formula & space group & method & result \\
\hline
thallium silver copper bromide Tl$_2$AgCuBr$_5$ & Cmc2$_1$ & r2SCAN+U+rVV10 & nearest-neighbour bond length d(Cu–Br) 2.41 Å; nearest-neighbour bond length d(Ag–Br) 2.75 Å; nearest-neighbour bond length d(Tl–Br) 3.17 Å \\
Fe$_5$Ge$_3$O$_{12}$ & Fdd2 & r2SCAN+U & nearest-neighbour bond length d(Ge–O) 1.73 Å; nearest-neighbour bond length d(Fe–O) 1.96 Å \\
TiCo5Al4 & P4/mmm & r2SCAN meta-GGA & nearest-neighbour bond length d(Co–Al) 2.46 Å; nearest-neighbour bond length d(Ti–Co) 2.51 Å \\
AmB2O4Cl & P-1 & r2SCAN meta-GGA & nearest-neighbour bond length d(B–O) 1.32 Å; nearest-neighbour bond length d(Am–O) 2.37 Å; nearest-neighbour bond length d(B–Cl) 2.79 Å \\
intermetallic BaAu$_3$Sn$_4$ & P4/mmm & r2SCAN meta-GGA & Au–Au nearest-neighbor distance 2.75 Å; nearest-neighbour bond length d(Au–Sn) 2.82 Å; nearest-neighbour bond length d(Ba–Au) 3.69 Å \\
Ti6In2N & I4/mmm & r2SCAN meta-GGA & nearest-neighbour bond length d(Ti–N) 2.12 Å; nearest-neighbour bond length d(Ti–In) 2.91 Å \\
PdVS2 & Ibam & r2SCAN+rVV10 & nearest-neighbour bond length d(V–S) 2.24 Å; nearest-neighbour bond length d(Pd–S) 2.48 Å \\
intermetallic HfNbV$_4$ & F$\bar{4}$3m & r2SCAN meta-GGA & V–V nearest-neighbor distance 2.54 Å; nearest-neighbour bond length d(Hf–V) 2.99 Å; nearest-neighbour bond length d(Nb–V) 2.99 Å \\
lanthanum gold silicide La$_2$AuSi & P2$_1$/m & r2SCAN meta-GGA & nearest-neighbour bond length d(Au–Si) 2.80 Å; nearest-neighbour bond length d(La–Au) 3.16 Å; nearest-neighbour bond length d(La–Si) 3.18 Å \\
C$_{24}$H$_{18}$N$_{10}$O$_{10}$ & P$\bar{1}$ & r2SCAN+rVV10 & C–C nearest-neighbor distance 1.38 Å \\
C$_{17}$H$_{17}$N$_3$OS & P$\bar{1}$ & r2SCAN+rVV10 & nearest-neighbour bond length d(C–H) 1.08 Å; nearest-neighbour bond length d(C–O) 1.24 Å; nearest-neighbour bond length d(C–N) 1.29 Å; C–C nearest-neighbor distance 1.37 Å; nearest-neighbour bond length d(C–S) 1.73 Å \\
Zr2RhPt & Amm2 & r2SCAN meta-GGA & nearest-neighbour bond length d(Zr–Rh) 2.67 Å; nearest-neighbour bond length d(Zr–Pt) 2.77 Å \\
K5NaH6 & C2/m & r2SCAN meta-GGA & nearest-neighbour bond length d(Na–H) 2.58 Å; nearest-neighbour bond length d(K–H) 2.74 Å \\
intermetallic Y$_2$Ag$_3$Au$_2$ & Cmmm & r2SCAN meta-GGA & Ag–Ag nearest-neighbor distance 2.69 Å; Au–Au nearest-neighbor distance 2.74 Å; nearest-neighbour bond length d(Y–Au) 2.93 Å \\
LiPuSbS$_4$ & Imma & r2SCAN+rVV10 & nearest-neighbour bond length d(Li–S) 2.51 Å; nearest-neighbour bond length d(Pu–S) 2.67 Å; nearest-neighbour bond length d(Sb–S) 2.73 Å \\
Sn(HF2)F3 & C2/c & r2SCAN+rVV10 & nearest-neighbour bond length d(H–F) 1.14 Å; nearest-neighbour bond length d(Sn–F) 1.89 Å \\
intermetallic Ca$_2$Ag$_3$Al & Fmmm & r2SCAN meta-GGA & nearest-neighbour bond length d(Ag–Al) 2.61 Å; nearest-neighbour bond length d(Ca–Ag) 3.23 Å \\
nickel vanadium selenide Ni$_2$VSe$_4$ & P$\bar{4}$2m & r2SCAN+rVV10 & nearest-neighbour bond length d(V–Se) 2.31 Å; nearest-neighbour bond length d(Ni–Se) 2.33 Å \\
yttrium hafnium antimonide Y$_5$HfSb$_6$ & C2/m & r2SCAN+rVV10 & nearest-neighbour bond length d(Hf–Sb) 2.95 Å; nearest-neighbour bond length d(Y–Sb) 3.05 Å \\
lithium chromium uranium selenide LiCrUSe$_4$ & Imma & r2SCAN meta-GGA & nearest-neighbour bond length d(Li–Se) 2.53 Å; nearest-neighbour bond length d(Cr–Se) 2.59 Å; nearest-neighbour bond length d(U–Se) 2.81 Å \\
rubidium beryllium americium fluoride RbBeAmF$_6$ & P2$_1$/m & r2SCAN meta-GGA & nearest-neighbour bond length d(Be–F) 1.54 Å; nearest-neighbour bond length d(Am–F) 2.35 Å; nearest-neighbour bond length d(Rb–F) 2.87 Å \\
intermetallic Y$_3$RuAg & C2/m & r2SCAN meta-GGA & Ag–Ag nearest-neighbor distance 2.70 Å; nearest-neighbour bond length d(Y–Ru) 2.77 Å \\
FeAuBrCl$_3$ & P1 & r2SCAN+U+rVV10 & nearest-neighbour bond length d(Fe–Cl) 2.19 Å; nearest-neighbour bond length d(Au–Cl) 2.32 Å; nearest-neighbour bond length d(Au–Br) 2.41 Å \\
intermetallic Ni$_4$RhAl$_5$ & P4/mmm & r2SCAN meta-GGA & nearest-neighbour bond length d(Ni–Al) 2.48 Å; nearest-neighbour bond length d(Rh–Al) 2.56 Å \\
potassium palladium antimonide KPd$_2$Sb$_2$ & C2/m & r2SCAN+rVV10 & nearest-neighbour bond length d(Pd–Sb) 2.63 Å; nearest-neighbour bond length d(K–Pd) 3.41 Å \\
C$_6$H$_4$N$_2$O$_7$ & P2$_1$ & r2SCAN+rVV10 & nearest-neighbour bond length d(H–O) 0.99 Å; nearest-neighbour bond length d(C–H) 1.08 Å; nearest-neighbour bond length d(O–N) 1.22 Å; nearest-neighbour bond length d(C–O) 1.31 Å; nearest-neighbour bond length d(C–N) 1.39 Å \\
intermetallic Y$_2$RhCu$_3$ & Fmmm & r2SCAN meta-GGA & Cu–Cu nearest-neighbor distance 2.36 Å; nearest-neighbour bond length d(Rh–Cu) 2.47 Å; nearest-neighbour bond length d(Y–Rh) 2.93 Å; nearest-neighbour bond length d(Y–Cu) 3.01 Å \\
intermetallic TiVRh$_6$ & P4/mmm & r2SCAN meta-GGA & Rh–Rh nearest-neighbor distance 2.65 Å; nearest-neighbour bond length d(V–Rh) 2.65 Å; nearest-neighbour bond length d(Ti–Rh) 2.68 Å \\
cesium potassium palladium bromide CsKPdBr$_4$ & Pmmm & r2SCAN+rVV10 & nearest-neighbour bond length d(Pd–Br) 2.46 Å; nearest-neighbour bond length d(K–Br) 3.39 Å; nearest-neighbour bond length d(Cs–Br) 3.61 Å \\
intermetallic HfCuBi & Pmma & r2SCAN+rVV10 & Cu–Cu nearest-neighbor distance 2.44 Å; nearest-neighbour bond length d(Hf–Cu) 2.71 Å; nearest-neighbour bond length d(Cu–Bi) 2.72 Å \\
intermetallic Ca$_2$Pd$_5$Bi$_3$ & Cmc2$_1$ & r2SCAN meta-GGA & nearest-neighbour bond length d(Pd–Bi) 2.71 Å; nearest-neighbour bond length d(Ca–Pd) 2.99 Å \\
NaCa$_2$SbCl$_8$ & P2/m & r2SCAN+rVV10 & nearest-neighbour bond length d(Sb–Cl) 2.65 Å; nearest-neighbour bond length d(Ca–Cl) 2.67 Å; nearest-neighbour bond length d(Na–Cl) 2.71 Å \\